Calculated properties

1. Al substituting for Co at the coincidence interface of CoAl(110) with Si-terminated 3C-SiC(111), antisite coverage of 1 per 0.90 nm², lattice matching 8:11 (surface cells), θ = 12.4°, ε(SiC) = 3.1%, -3.3%: r²SCAN (remark: this method missed its lab check; an idealized interface, with no sites tried inside the SiC; the host has moments that may be an artifact; may not be fully relaxed; the interface was relaxed in a higher electronic state; includes a transfer of charge that parted faces wouldn't have) change in work of separation per antisite atom from the Rice–Wang model, antisite on the SiC fracture surface, negative for embrittlement -1.05 eV, change in the ideal work of separation per unit area, antisite on the SiC fracture surface -0.19 J/m²